First-principles data

## Ag1 Co3 Pt2 Sb6 [R-3, rhombohedral]
HSE06 hybrid DFT results
near-Fermi-level density of states (DOS, window half-width ≈ 0.4 eV): 0.421 states/eV per atom

## Co5 Fe1 Ni6 [Immm, orthorhombic]
DFT (PBEsol) results
near-Fermi-level density of states (DOS, window half-width ≈ 0.4 eV): 1.445 states/eV per atom
electron spin polarization in an energy window around E<sub>F</sub>: -71.86 %
largest local magnetic moment (spin contribution): 2.694 μB

## SnW3Se8 [Imm2]
WC results
near-Fermi-level density of states (DOS, window half-width ≈ 0.4 eV): 0.226 states/eV per atom

## Hf4ZrSe8Te2 [P3m1], at 2 GPa
rev-vdW-DF2 results
near-Fermi-level density of states (DOS, window half-width ≈ 0.4 eV): 0.204 states/eV per atom